Relaxed structures from a DFT study of Mg on B's site next to Mg on B's site in BN (P63/mmc); at the measured lattice

They can include metastable forms, forms that only their symmetry keeps from distorting, and reference structures, such as a clean host or a free molecule. Many lattices were held, and may come from another functional. Learned potentials proposed many of the starting structures, and made any amorphous part.

A supercell with the defect (82 B, 2 Mg and 84 N atoms), relaxed in r2SCAN:
168
Lattice="-8.764 6.5056 -6.661 -8.764 6.5056 6.661 8.764 6.5056 -6.661" pbc="T T T"
N 0.199 11.536 -11.359
B -6.27 9.41 -8.346
B -3.768 9.408 -8.336
B -1.263 9.405 -8.298
B 1.245 9.404 -8.282
B 3.747 9.409 -8.345
N -5.018 10.131 -8.339
N -2.513 10.134 -8.318
N 2.494 10.132 -8.294
B -5.022 11.574 -8.334
B -2.526 11.57 -8.313
N -6.27 12.3 -8.339
N -3.766 12.3 -8.309
N -1.257 12.31 -8.284
B -6.272 13.743 -8.339
B -3.777 13.743 -8.28
N -5.019 14.468 -8.322
B -5.017 15.913 -8.326
N -6.268 16.636 -8.346
N -0.01 10.127 -8.233
B -0.001 11.558 -8.199
N -2.523 14.472 -8.205
B -1.287 13.758 -8.141
Mg 7.824 6.033 -6.035
N -3.661 4.988 -5.095
B -4.898 5.71 -5.096
B -2.438 5.742 -5.063
B 5.075 5.827 -5.101
N -4.918 7.153 -5.085
N -2.446 7.189 -5.064
N 5.106 7.311 -5.079
N -9.762 7.902 -5.133
B -3.709 7.896 -5.072
B 6.328 8.167 -5.088
N -9.023 9.291 -5.101
B -10.114 10.213 -5.06
N -4.945 15.803 -5.073
B -6.179 16.538 -5.06
N -1.193 5.033 -5.025
N 1.295 5.077 -4.988
N 3.791 5.115 -4.994
B 0.046 5.78 -5.007
B 2.547 5.816 -4.992
N 0.046 7.225 -5.009
N 2.557 7.263 -5.008
B -1.214 7.929 -5.024
B 1.293 7.963 -5
B 3.819 8.001 -5.028
N -6.308 9.282 -4.973
N -3.761 9.343 -5.024
N -1.246 9.375 -5.003
N 1.252 9.409 -4.987
N 3.732 9.451 -5.001
B -7.631 9.91 -5.03
B -5.054 10.029 -5.016
B -2.514 10.073 -5.006
B -0.004 10.111 -4.984
B 2.486 10.152 -4.982
N -7.58 11.43 -5.033
N -5.033 11.478 -5.025
N -2.507 11.519 -4.994
N -10.052 11.633 -5.025
N -0.001 11.559 -4.966
B -6.305 12.171 -5.028
B -3.773 12.213 -5.011
B -8.773 12.271 -5.023
B -1.257 12.258 -4.98
N -6.258 13.634 -5.032
N -8.749 13.721 -5.004
N -3.74 13.657 -5.016
N -1.236 13.703 -4.987
B -7.484 14.409 -5.012
B -4.994 14.361 -5.039
B -2.491 14.404 -5.006
B -9.987 14.499 -4.998
N -7.446 15.845 -4.987
N -9.964 15.944 -4.991
B -8.676 16.635 -4.884
B -6.194 7.82 -4.818
B -7.281 5.679 -4.744
N -7.259 7.048 -4.401
Mg -9.019 6.764 -3.621
B -2.515 2.911 -1.728
B -0.009 2.912 -1.71
N -3.767 3.628 -1.703
N -1.263 3.628 -1.719
N 1.242 3.627 -1.694
B -3.766 5.073 -1.671
B -1.263 5.075 -1.697
B 1.241 5.073 -1.686
N -2.515 5.796 -1.684
N -0.011 5.796 -1.692
B -2.515 7.24 -1.673
B -0.01 7.24 -1.689
N -1.263 7.964 -1.689
N 1.242 7.962 -1.69
B -3.769 9.406 -1.658
B -1.264 9.404 -1.69
B 1.248 9.403 -1.693
N -12.53 10.133 -1.659
N -2.514 10.132 -1.687
N -0.008 10.131 -1.707
B -15.024 11.573 -1.679
B -12.528 11.579 -1.676
B -10.026 11.581 -1.666
B -7.523 11.578 -1.665
B -5.022 11.575 -1.683
B -2.532 11.567 -1.66
B 0.01 11.563 -1.709
N -13.78 12.3 -1.685
N -11.277 12.3 -1.679
N -8.774 12.3 -1.672
N -6.271 12.299 -1.683
N -3.766 12.3 -1.709
B -13.78 13.746 -1.679
B -11.278 13.747 -1.677
B -8.774 13.746 -1.667
B -6.271 13.744 -1.684
B -3.771 13.746 -1.721
B -1.262 13.772 -1.737
N -15.033 14.469 -1.691
N -12.529 14.469 -1.679
N -10.025 14.469 -1.664
N -7.521 14.468 -1.659
N -5.018 14.468 -1.704
N -2.515 14.471 -1.75
B -6.262 5.067 -1.59
N -5.019 5.795 -1.616
B -5.015 7.24 -1.59
N -8.78 7.954 -1.593
N -3.767 7.963 -1.645
B -11.282 9.417 -1.612
B -8.774 9.422 -1.621
B -6.268 9.41 -1.597
N -10.027 10.131 -1.635
N -7.524 10.129 -1.628
N -5.019 10.132 -1.647
N -1.254 12.307 -1.583
N -7.525 5.793 -1.516
B -7.498 7.241 -1.516
N -6.265 7.967 -1.512
N -2.498 11.611 1.424
N -2.611 3.063 1.615
N -11.221 9.341 1.636
B -12.467 10.05 1.594
B -2.463 10.204 1.601
N -14.867 11.455 1.57
B -3.834 3.732 1.653
N -6.272 5.096 1.695
N -3.794 5.161 1.674
B -7.518 5.799 1.699
B -5.034 5.857 1.693
B -2.526 5.86 1.661
N -7.502 7.244 1.699
N -5.008 7.291 1.702
N -2.496 7.294 1.668
B -8.75 7.947 1.688
B -6.252 7.997 1.7
B -3.744 8.017 1.69
N -8.729 9.389 1.674
N -6.233 9.436 1.692
N -3.727 9.45 1.681
B -9.979 10.094 1.65
B -7.48 10.139 1.682
B -4.971 10.175 1.679
N -8.772 7.965 4.926
N -7.52 5.795 4.974
B -7.514 7.246 4.953
